{"compound": "SbO(AsO4)", "space_group": "P2_12_12_1", "system": "carriers: electrons", "method": "HSE06 with spin-orbit coupling where it matters, over all directions", "effective mass of electrons [m₀]": 0.42}
{"compound": "Mg2ZnBeTe4", "space_group": "Pc", "method": "r²SCAN+rVV10, without spin-orbit coupling, over all directions", "effective mass of electrons [m₀]": 0.57}
{"compound": "SrO2", "space_group": "I4/mmm", "method": "r²SCAN", "effective mass of electrons [m₀]": 0.61}
{"compound": "ZnAl2As2Te", "space_group": "Cmc2_1", "method": "r²SCAN, without spin-orbit coupling, over all directions", "effective mass of electrons [m₀]": 0.27}
{"compound": "Si2(CN2)3", "space_group": "R-3c", "method": "r²SCAN", "effective mass of electrons [m₀]": 0.86}
{"compound": "Mg4CoV3P16O48", "space_group": "P-1", "method": "r²SCAN+U, without spin-orbit coupling, over all directions", "remark": "or more", "effective mass of electrons [m₀]": 50.00}
{"compound": "PbAs2O6", "space_group": "C2/c", "method": "HSE06 with spin-orbit coupling where it matters, over all directions", "effective mass of electrons [m₀]": 0.68}
{"compound": "ordered Sr0.5Ca0.5S", "space_group": "R-3m", "method": "r²SCAN+rVV10, without spin-orbit coupling, over all directions", "effective mass of electrons [m₀]": 0.42}
{"compound": "Ag16Hg7PdGe8S32", "space_group": "P1", "method": "r²SCAN, without spin-orbit coupling, over all directions", "effective mass of electrons [m₀]": 5.69}
{"compound": "CaSnF6", "space_group": "P4_2/mcm", "method": "r²SCAN+rVV10, without spin-orbit coupling, over all directions", "effective mass of electrons [m₀]": 0.69}
{"compound": "Cd(OH)F", "space_group": "P2_12_12_1", "method": "r²SCAN+rVV10, without spin-orbit coupling, over all directions", "effective mass of electrons [m₀]": 0.39}
{"compound": "Be4GeSi3N8", "space_group": "P1", "method": "r²SCAN, without spin-orbit coupling, over all directions", "effective mass of electrons [m₀]": 0.66}
{"compound": "La3PaO7", "space_group": "Cmcm", "method": "r²SCAN+rVV10", "effective mass of electrons [m₀]": 14.75}
{"compound": "CsRbAgNbS4", "space_group": "C2/c", "method": "r²SCAN+rVV10", "effective mass of electrons [m₀]": 3.95}
{"compound": "Na4MoO4Te", "space_group": "P-42m", "method": "r²SCAN+rVV10", "effective mass of electrons [m₀]": 0.45}
{"compound": "RbInO2", "space_group": "Pbca", "system": "carriers: electrons", "method": "HSE06 with spin-orbit coupling where it matters, over all directions", "effective mass of electrons [m₀]": 0.37}
{"compound": "CaO", "space_group": "I4/m", "method": "r²SCAN, without spin-orbit coupling, over all directions", "effective mass of electrons [m₀]": 1.20, "experiment": "CaO (phase not stated): electron mass 0.5 m_e (700 K, Hall mobility)"}
{"compound": "Be2GeSi7O18", "space_group": "P1", "system": "carriers: electrons", "method": "HSE06 with spin-orbit coupling where it matters, over all directions", "effective mass of electrons [m₀]": 0.70}
{"compound": "BeAl2SiN4", "space_group": "Pmn21", "method": "r²SCAN, without spin-orbit coupling, over all directions", "effective mass of electrons [m₀]": 0.55}
{"compound": "CaAlB3O7", "space_group": "Cmme", "method": "HSE06 with spin-orbit coupling where it matters, over all directions", "effective mass of electrons [m₀]": 0.85}
{"compound": "Mg3Mn2(CN2)5", "space_group": "C2/m", "method": "r²SCAN+rVV10", "effective mass of electrons [m₀]": 1.93}
{"compound": "Mg2ZnO3", "space_group": "Immm", "method": "HSE06 with spin-orbit coupling where it matters, over all directions", "effective mass of electrons [m₀]": 0.33}
{"compound": "Ga2TaSbO8", "space_group": "Pc", "system": "carriers: electrons", "method": "HSE06 with spin-orbit coupling where it matters, over all directions", "effective mass of electrons [m₀]": 0.45}
{"compound": "scheelite-type HoAsO4", "method": "r²SCAN+rVV10", "effective mass of electrons [m₀]": 0.47}